Sn2GeSeTe2(11-20) surface [P3m1], t_film = 4.3 Å by DFT-PBEsol → mean distance to the closest neighbouring atom 2.745 angstrom, film thickness t from the outermost nuclear positions 2.190 angstrom, min. internuclear distance 2.538 angstrom
GaAlPSb, slab cut parallel to the (11-20) plane, thickness t ≈ 8 Å (ordered-cell indices), N substitution at the outermost Sb sites by DFT-PBE → mean distance to the closest neighbouring atom 2.167 angstrom, vertical distance between the top and bottom atoms 5.752 angstrom, nearest-neighbour separation between a substitutional atom and the host film 1.835 angstrom
InGaAsSb [P3m1], (11-20) surface, 6.5 Å film by DFT-PBE → mean distance to the closest neighbouring atom 2.600 angstrom, film thickness t from the outermost nuclear positions 5.188 angstrom, min. internuclear distance 2.489 angstrom
Ga3NPAs(11-20) surface [P3m1], t_film = 7.5 Å by DFT-PBE → mean distance to the closest neighbouring atom 2.162 angstrom, film thickness t from the outermost nuclear positions 6.662 angstrom, min. internuclear distance 1.890 angstrom